Crystal, Space group, System, Method, Remark, Result
orthorhombic GeSe, -, Au replacing Ge (Au_Ge), r2SCAN+rVV10 with HSE06 band edges, such peaks were too low in GaN; this method missed its lab check on levels, PL band maximum ħω_max for radiative capture of a VBM hole in charge state -3 0.81 eV
luzonite Ga0.75Al0.25As, "P-43m, No. 215", "Pb replacing Al (Pb_Al), alloy with ordered site occupancies", r2SCAN with HSE06 band edges, such peaks were too low in GaN; this method missed its lab check on levels, PL band maximum ħω_max for radiative capture of a VBM hole in charge state 0 1.21 eV
orthorhombic YF3, Pnma, Ca on Y's site, r2SCAN with HSE06 band edges + a polaron self-interaction correction, such peaks were too low in GaN; this method missed its lab check on levels, peak emission energy E_em for electron capture at charge 0 (if radiative) 5.40 eV
B-Nb2O5, C2/c, Co on Nb's site, r2SCAN with HSE06 band edges, a charge may not be stable; such peaks were too low in GaN; this method missed its lab check on levels, peak emission energy E_em for electron capture at charge -1 (if radiative) 1.42 eV
zircon (ZrSiO4), -, F interstitial (F_i), r2SCAN with HSE06 band edges, a lower state may be missing; such peaks were too low in GaN, peak emission energy E_em for electron capture at charge 0 (if radiative) 2.73 eV
ferroelectric SrBi2Ta2O9, -, Ce replacing Sr (Ce_Sr), r2SCAN with HSE06 band edges, such peaks were too low in GaN; not checked against measurements, PL band maximum ħω_max for radiative capture of a VBM hole in charge state +1 1.33 eV
GaAl3P4, P-43m, "Hf on Ga's site, an ordered alloy", r2SCAN with HSE06 band edges + a polaron self-interaction correction, such peaks were too low in GaN; this method missed its lab check on levels, PL band maximum ħω_max for radiative capture of a VBM hole in charge state 0 1.75 eV
inverse spinel Zn2SnO4, "P4_122, No. 91", "Pd replacing Zn (Pd_Zn), Wyckoff 4a site, 6-fold coordinated by O, mean neighbour distance 2.13 Å", r2SCAN with HSE06 band edges, such peaks were too low in GaN, PL band maximum ħω_max for radiative capture of a VBM hole in charge state +1 0.81 eV
YAG (Y3Al5O12), -, "vanadium replacing Al, Wyckoff 16a site, 6-fold coordinated by O, mean neighbour distance 1.92 Å", r2SCAN with HSE06 band edges, such peaks were too low in GaN; this method missed its lab check on levels, PL band maximum ħω_max for radiative capture of a VBM hole in charge state 0 2.16 eV
GaAl7N8, Cm, "Ce on Ga's site, an ordered alloy", r2SCAN with HSE06 band edges, such peaks were too low in GaN; not checked against measurements, PL band maximum ħω_max for radiative capture of a VBM hole in charge state 0 2.37 eV
ordered GeSe0.25S0.75, "P-1, No. 2", "Ag interstitial (Ag_i), alloy with ordered site occupancies", r2SCAN+rVV10 with HSE06 band edges, a lower state may be missing; such peaks were too low in GaN, PL band maximum ħω_max for radiative capture of a VBM hole in charge state -1 0.68 eV
wurtzite CdS, -, vanadium replacing Cd, r2SCAN+rVV10 with HSE06 band edges, such peaks were too low in GaN; this method missed its lab check on levels, PL band maximum ħω_max for radiative capture of a VBM hole in charge state 0 1.55 eV
HfZrO4, P21, "Rh on Zr's site, an ordered alloy", r2SCAN with HSE06 band edges, such peaks were too low in GaN, PL band maximum ħω_max for radiative capture of a VBM hole in charge state -2 2.30 eV
ordered Mg0.5Zn0.5Se, "P-4m2, No. 115", "W interstitial (W_i), alloy with ordered site occupancies", r2SCAN+rVV10 with HSE06 band edges, a lower state may be missing; such peaks were too low in GaN, PL band maximum ħω_max for radiative capture of a VBM hole in charge state +1 1.35 eV